{"formula": "FeAl6", "sg": "#63", "xc": "r²SCAN", "ρph(300 K) along the best-conducting direction (r2SCAN) [μΩ-cm]": 26.02, "ρ_max/ρ_min over crystal directions in r2SCAN": 4.42, "electrical resistivity due to phonon scattering at 77 K, calculated with Ziman's formula and the r2SCAN functional [μΩ-cm]": 4.51, "phonon-limited temperature coefficient of resistivity α (r2SCAN, 300 K) [% per K]": 0.397, "Drude momentum relaxation time at T = 300 K calculated with r²SCAN [fs]": 11.3, "unscreened plasma frequency ωp from the r²SCAN functional [eV]": 3.25}